Computed values

Formula & Symmetry & Theory & Result \\
\hline
C12H13NO3RuSi & P-1 & r²SCAN+rVV10 shifted to the HSE06 gap & refractive index in the long-wavelength limit 1.83; optical permittivity ε$_{opt}$ 3.34; 589 nm refractive index 1.88; long-wavelength birefringence 0.143; birefringence (λ = 589 nm) 0.161; Abbe's number 20 \\
orthorhombic SrSnO3 & Pnma & r²SCAN shifted to the HSE06 gap & refractive index in the long-wavelength limit 1.93; optical permittivity ε$_{opt}$ 3.71; 589 nm refractive index 1.96; long-wavelength birefringence 0.011; birefringence (λ = 589 nm) 0.011; Abbe's number 32 \\
C$_3$H$_6$ClNO & P2$_1$/c, #14 & r²SCAN+rVV10 shifted to the HSE06 gap & refractive index in the long-wavelength limit 1.61; optical permittivity ε$_{opt}$ 2.58; 589 nm refractive index 1.62; long-wavelength birefringence 0.087; birefringence (λ = 589 nm) 0.093; Abbe's number 57 \\
Bi2MgHfO6 & P21/c & r²SCAN shifted to the HSE06 gap + SOC & refractive index in the long-wavelength limit 2.40; optical permittivity ε$_{opt}$ 5.76; 589 nm refractive index 2.52; long-wavelength birefringence 0.071; birefringence (λ = 589 nm) 0.080; Abbe's number 15 \\
Ba4Tc3O10 & I4/mmm & r²SCAN shifted to the HSE06 gap & refractive index in the long-wavelength limit 2.43; optical permittivity ε$_{opt}$ 5.91; 589 nm refractive index 2.62; long-wavelength birefringence 0.047; birefringence (λ = 589 nm) 0.087; Abbe's number 7.9 \\
Cs2NaSb & P63/mmc & r²SCAN+rVV10 shifted to the HSE06 gap & refractive index in the long-wavelength limit 2.60; optical permittivity ε$_{opt}$ 6.77; 589 nm refractive index 3.31; long-wavelength birefringence 0.086; birefringence (λ = 589 nm) 0.050; direct absorption onset at α = 1 μm⁻¹ 1.36 eV \\
In$_3$O$_4$F & Cc, #9 & r²SCAN shifted to the HSE06 gap & refractive index in the long-wavelength limit 1.91; optical permittivity ε$_{opt}$ 3.65; 589 nm refractive index 1.97; long-wavelength birefringence 0.033; birefringence (λ = 589 nm) 0.043; direct absorption onset at α = 1 μm⁻¹ 2.99 eV \\
Na$_2$HoYSe$_4$ & P2/m, #10 & r²SCAN+rVV10 shifted to the HSE06 gap & refractive index in the long-wavelength limit 2.36; optical permittivity ε$_{opt}$ 5.57; 589 nm refractive index 2.51; long-wavelength birefringence 0.126; birefringence (λ = 589 nm) 0.171; direct absorption onset at α = 1 μm⁻¹ 3.62 eV \\
Na$_2$Mg(SeO$_4$)$_2$·2H$_2$O & P$\bar{1}$, #2 & r²SCAN shifted to the HSE06 gap & refractive index in the long-wavelength limit 1.62; optical permittivity ε$_{opt}$ 2.64; 589 nm refractive index 1.64; long-wavelength birefringence 0.037; birefringence (λ = 589 nm) 0.038; Abbe's number 59 \\
Ba$_4$FeTaO$_8$ & Cmmm, #65 & r²SCAN+U shifted to the HSE06 gap & refractive index in the long-wavelength limit 2.05; optical permittivity ε$_{opt}$ 4.19; 589 nm refractive index 2.10; long-wavelength birefringence 0.043; birefringence (λ = 589 nm) 0.053; Abbe's number 25 \\
Sr$_2$FeAmO$_6$ & Fm$\bar{3}$m, #225 & r²SCAN+U shifted to the HSE06 gap & refractive index in the long-wavelength limit 2.28; optical permittivity ε$_{opt}$ 5.21; 589 nm refractive index 2.43; direct absorption onset at α = 1 μm⁻¹ 2.90 eV; calculated onset energy in excess of the band gap E$_g$ 0.50 eV; direct absorption onset at α = 10 μm⁻¹ 3.47 eV \\
C10H8N2O2 & C2/c & r²SCAN+rVV10 shifted to the HSE06 gap & refractive index in the long-wavelength limit 1.94; optical permittivity ε$_{opt}$ 3.75; 589 nm refractive index 2.03; long-wavelength birefringence 0.377; birefringence (λ = 589 nm) 0.428; Abbe's number 13 \\
NiMn(SeO4)2 & P-3m1 & r²SCAN+U shifted to the HSE06 gap & refractive index in the long-wavelength limit 1.82; optical permittivity ε$_{opt}$ 3.32; 589 nm refractive index 1.85; long-wavelength birefringence 0.015; birefringence (λ = 589 nm) 0.020; Abbe's number 36 \\
EuYAgTe$_3$ & Cmcm, #63 & r²SCAN+rVV10 shifted to the HSE06 gap & refractive index in the long-wavelength limit 2.87; optical permittivity ε$_{opt}$ 8.22; 589 nm refractive index 3.00; long-wavelength birefringence 0.084; birefringence (λ = 589 nm) 0.106; direct absorption onset at α = 1 μm⁻¹ 1.42 eV \\
Li$_4$CuCo$_5$O$_{12}$ & C2/m, #12 & r²SCAN+U shifted to the HSE06 gap & refractive index in the long-wavelength limit 2.79; optical permittivity ε$_{opt}$ 7.80; 589 nm refractive index 2.62; long-wavelength birefringence 0.706; birefringence (λ = 589 nm) 0.951; direct absorption onset at α = 1 μm⁻¹ 1.11 eV \\
C$_{12}$H$_{13}$NO$_3$S & P2$_1$, #4 & r²SCAN+rVV10 shifted to the HSE06 gap & refractive index in the long-wavelength limit 1.71; optical permittivity ε$_{opt}$ 2.92; 589 nm refractive index 1.74; long-wavelength birefringence 0.073; birefringence (λ = 589 nm) 0.083; Abbe's number 29 \\